DFT results

[r2SCAN and HSE06] Ag2CuMgF6 [P21/c]: electronic dielectric constant = 2.58, ionic dielectric constant = 5.98, refraction index = 1.61, birefringence δ = 0.020, sub-bandgap reflectance = 0.054, electronic polarizability = 9.99 Å³ per formula unit
[r2SCAN] ZnWN2 [P63/mmc]: rms thermal displacement of Zn atoms parallel to c at 298 K = 0.070 Å, u_rms of Zn perpendicular to c at 298 K = 0.083 Å, rms thermal displacement of W atoms parallel to c at 298 K = 0.045 Å, u_rms of W perpendicular to c at 298 K = 0.040 Å, rms thermal displacement of N atoms parallel to c at 298 K = 0.059 Å, u_rms of N perpendicular to c at 298 K = 0.061 Å
[HSE06] CaMg3SiN4 [I41/a]: electronic dielectric constant = 4.43, refraction index = 2.10, birefringence δ = 0.059, sub-bandgap reflectance = 0.127, electronic polarizability = 13.8 Å³ per formula unit
[r2SCAN with spin–orbit coupling] Sr2SnSeS3 [Ama2], holes: thermopower at 600 K for a doping level of 1e+18 cm⁻³ = 673 uV/K, thermopower at 600 K for a doping level of 1e+19 cm⁻³ = 475 uV/K, thermopower at 600 K for a doping level of 1e+20 cm⁻³ = 280 uV/K, thermopower at 600 K for a doping level of 1e+21 cm⁻³ = 99 uV/K
[r2SCAN] Zn3BeO4 [Pmn21], 600 K: phonon thermal conductivity along the a axis = 7.9 W/m-K, lattice thermal conductivity along the b axis = 7.3 W/m-K, lattice part of the thermal conductivity along c = 9.2 W/m-K
[r2SCAN with spin–orbit coupling] La3BiTe3 [R-3], holes (remark: The undoped crystal's own electrons and holes change the coefficient by 10 μV/K or more up to 10¹⁹ per cm³ at 600 K and up to 10²⁰ at 900 K, and the second set's often at heavier doping and lower temperature too. Those values, of which some even have their sign reversed, hang on the gap, and on giving electrons and holes the same relaxation time. r2SCAN usually makes a gap too narrow. HSE06 gives these bands a gap of 0.49 eV): highest power factor normalised by the relaxation time at 300 K = 6.4 ×10¹⁰ W/(m K² s), highest power factor normalised by the relaxation time at 600 K = 12 ×10¹⁰ W/(m K² s), highest power factor normalised by the relaxation time at 900 K = 13 ×10¹⁰ W/(m K² s)
[r2SCAN with spin–orbit coupling] In2SeS2 [P-3m1] (remark: The undoped crystal's own electrons and holes change the coefficient by 10 μV/K or more up to 10¹⁸ per cm³ at 600 K and up to 10²⁰ at 900 K, and the second set's often at heavier doping and lower temperature too. Those values, of which some even have their sign reversed, hang on the gap, and on giving electrons and holes the same relaxation time. r2SCAN usually makes a gap too narrow. HSE06 gives these bands a gap of 1.02 eV): intrinsic σ/τ along the a axis at 600 K = 0.037 ×10¹⁸ per Ω m s, intrinsic σ/τ along the a axis at 900 K = 0.55 ×10¹⁸ per Ω m s, σ_c/τ (undoped, 600 K) = 0.032 ×10¹⁸ per Ω m s, σ_c/τ (undoped, 900 K) = 0.43 ×10¹⁸ per Ω m s
[HSE06 with spin–orbit coupling] bulk Janus 3R-MoSeS: intrinsic σ/τ along the a axis at 900 K = 0.0032 ×10¹⁸ per Ω m s, σ_c/τ (undoped, 900 K) = 0.0022 ×10¹⁸ per Ω m s